Computed values

Q: What does r²SCAN+rVV10 give for 64SiO2–24ZnO–12TiO2 glass (mol%) (remark: a learned potential made the glass; this method failed its lab check; its conductivities tend to be low)?
A: The Allen–Feldman thermal conductivity κ_AF at T = 100 K is 0.415 W m⁻¹ K⁻¹, the Allen–Feldman thermal conductivity κ_AF at T = 150 K is 0.554 W m⁻¹ K⁻¹, the Allen–Feldman thermal conductivity κ_AF at T = 200 K is 0.647 W m⁻¹ K⁻¹, the Allen–Feldman thermal conductivity κ_AF at T = 250 K is 0.715 W m⁻¹ K⁻¹, the Allen–Feldman thermal conductivity κ_AF at T = 400 K is 0.836 W m⁻¹ K⁻¹ and the Allen–Feldman thermal conductivity κ_AF at T = 500 K is 0.880 W m⁻¹ K⁻¹.

Task: estimate the r²SCAN+rVV10 result for C64Si36 glass (density 2.861 g/cm³) (remark: a learned potential made the glass; this method failed its lab check; its conductivities tend to be low).
Answer: Allen–Feldman thermal conductivity κ_AF at T = 600 K 1.57 W m⁻¹ K⁻¹

Q: What does r²SCAN+rVV10 give for 75SnO2–25Al2O3 glass (mol%) (remark: a learned potential made the glass; this method failed its lab check; its conductivities tend to be low)?
A: The Allen–Feldman thermal conductivity κ_AF at T = 600 K is 1.06 W m⁻¹ K⁻¹.

Task: estimate the r²SCAN+rVV10 result for Hf0.9Al0.05La0.05O0.78N0.78 glass (remark: a learned potential made the glass; this method failed its lab check; its conductivities tend to be low).
Answer: Allen–Feldman thermal conductivity κ_AF at T = 600 K 0.949 W m⁻¹ K⁻¹